Computed values

crystal & symmetry & functional & compression modulus [GPa] \\
\hline
NbZn16 & #63 & DFT (r2SCAN) & 102 \\
BaCaPt2Ga4 & #38 & DFT (r2SCAN) & 63 \\
Mg2Rh3Ir3B4 & #6 & DFT (r2SCAN) & 215 \\
CuC2N8·H2O & #15 & DFT (r2SCAN) & 52 \\
CaRhIrGa2 & #119 & DFT (r2SCAN) & 109 \\
Sr3Mg3Zn8 & #71 & DFT (r2SCAN) & 45 \\
La5GeS4 & I4/m & r2SCAN+rVV10 & 80 \\
ScFePt2 & P4/mmm & DFT (r2SCAN) & 177 \\